[DFT (PBEsol)] Fe2SN3 (Pm, #6): crystallographic density Dx = 5.928 g/cc, average nearest-neighbour interatomic distance = 1.626 Å, lattice constant a = 4.002 Å, lattice constant b = 2.690 Å, unit-cell edge length c = 4.836 Å, cell angle beta (conventional cell) = 90.71 degrees
[EV93] Co5Pt7 (Cm, #8): near-Fermi-level density of states (DOS, window half-width ≈ 0.4 eV) = 1.025 states/eV per atom, spin polarization near the Fermi level = -48.49 %, maximum spin magnetic moment on a single atom = 1.951 μB
[r2SCAN meta-GGA] MgCu2SnSe4 (I-4): lattice constant a = 5.758 Å, unit-cell edge length c = 11.59 Å
[DFT (PBEsol)] FeAl3 (P42/mnm, #136): formation enthalpy = -0.34 eV atom⁻¹ [observed: FeAl3 (C2/m): formation enthalpy -27 kcal/mol (298 K)]